We ran SCAN on monoclinic GeC2Si3N8 [#6] (remark: doubtful: it includes the strain energy of another functional's geometry) and found that its mixing enthalpy with respect to Pm Ge3Si3N8 and Pm C3Si3N8 is -38.40 meV/atom.